DFT results

crystal  space group  case  expt.  theory  result
Ta₁₆CsC₈P₄Se₈  P3m1  -  -  DFT-r2SCAN  density 9.52 g/cm³; energy above competing phases 17 meV/atom; cohesive energy 6.92 eV/atom; states at Fermi level 0.27 per eV per atom
Cd₃MgTeS₃  P3m1  -  -  r²SCAN+rVV10  density 4.57 g/cm³; energy above competing phases 60 meV/atom; cohesive energy 3.08 eV/atom
VTi₄₇Ge₄₇Si  Pm  -  -  DFT-r2SCAN  density 6.25 g/cm³; energy above competing phases 43 meV/atom; cohesive energy 4.91 eV/atom; states at Fermi level 0.25 per eV per atom
Sc6Zr3Ti7N16  R-3m  no spin  -  DFT-r2SCAN  density 5.40 g/cm³; cohesive energy 6.73 eV/atom; states at Fermi level 0.331 per eV per atom
Lu3BiO6  Ia-3  -  -  DFT-r2SCAN  density 9.40 g/cm³; energy above competing phases 42 meV/atom; cohesive energy 6.41 eV/atom
InCu₂BS₄  I4̄  -  -  r²SCAN+rVV10  density 4.58 g/cm³; energy above competing phases 26 meV/atom; cohesive energy 4.21 eV/atom
Pd₁₁TcZr₄  I4/mmm  -  -  DFT-r2SCAN  density 10.59 g/cm³; energy above competing phases 79 meV/atom; cohesive energy 5.35 eV/atom; states at Fermi level 0.68 per eV per atom
NaBa4Lu2ScH6O6  P4nc  -  -  DFT-r2SCAN  density 5.65 g/cm³; energy above competing phases 33 meV/atom; cohesive energy 4.79 eV/atom
lutetium(III) selenide  R3̄m  -  -  r²SCAN+D4  density 7.21 g/cm³; energy above competing phases 83 meV/atom
Ni₃Sc₅  Pnma  -  -  DFT-r2SCAN  density 4.62 g/cm³; energy above competing phases 47 meV/atom; cohesive energy 4.58 eV/atom; states at Fermi level 0.96 per eV per atom
Ni₂₃Ta₈  P4̄m2  spin-unpolarized  -  DFT-r2SCAN  density 12.21 g/cm³; cohesive energy 5.79 eV/atom; states at Fermi level 0.365 per eV per atom
BeMnMoNb₃Si₂  C2/m  -  -  DFT-r2SCAN  density 7.14 g/cm³; energy above competing phases 72 meV/atom; cohesive energy 5.64 eV/atom; states at Fermi level 0.40 per eV per atom
iridium  P3̄m1  -  Ir (Fm-3m): cohesive energy = 6.93 eV per atom; Ir (fcc, Fm-3m): density = 22.5 g/cm³ (293 K)  DFT-r2SCAN  density 22.46 g/cm³; energy above competing phases 14 meV/atom; cohesive energy 7.11 eV/atom; states at Fermi level 0.89 per eV per atom
Ti₅GeC₂N₂  R3̄m  -  -  DFT-r2SCAN  density 5.42 g/cm³; energy above competing phases 32 meV/atom; cohesive energy 6.52 eV/atom; states at Fermi level 0.36 per eV per atom
Hf3NbN4  I4/mmm  -  -  DFT-PBEsol  density 12.69 g/cm³; energy above competing phases 44 meV/atom; states at Fermi level 0.30 per eV per atom
KTaP₂O₈  C2/m  -  -  DFT-r2SCAN  density 3.78 g/cm³; cohesive energy 5.86 eV/atom
MoVLiO₆  P2/m  -  -  DFT-r2SCAN  density 3.95 g/cm³; energy above competing phases 21 meV/atom; cohesive energy 5.50 eV/atom
CuTi3S6  P-31m  -  -  DFT-r2SCAN  density 3.76 g/cm³; energy above competing phases 34 meV/atom; cohesive energy 4.94 eV/atom; states at Fermi level 0.40 per eV per atom
PtRu₃  Pmma  -  -  DFT-r2SCAN  density 14.84 g/cm³; energy above competing phases 48 meV/atom; cohesive energy 6.11 eV/atom; states at Fermi level 0.96 per eV per atom
Sc₁₇KSe₂₅  Cm  -  -  DFT-r2SCAN  density 4.07 g/cm³; energy above competing phases 39 meV/atom; cohesive energy 5.00 eV/atom; states at Fermi level 0.21 per eV per atom
dicalcium nitride  Fd3̄m  -  -  r²SCAN+rVV10  density 2.29 g/cm³; energy above competing phases 14 meV/atom; cohesive energy 3.99 eV/atom; states at Fermi level 0.06 per eV per atom
MoW₇Ca₇RaO₃₂  P1  -  -  r²SCANh  density 6.14 g/cm³; energy above competing phases 24 meV/atom
Ni₄GdLa₃  P3m1  -  -  DFT-r2SCAN  density 6.63 g/cm³; energy above competing phases 39 meV/atom; cohesive energy 4.54 eV/atom; states at Fermi level 1.01 per eV per atom
MoCu₈Tl₂₃Br₄₈  P1̄  -  -  r²SCAN+U+rVV10  density 6.46 g/cm³; energy above competing phases 20 meV/atom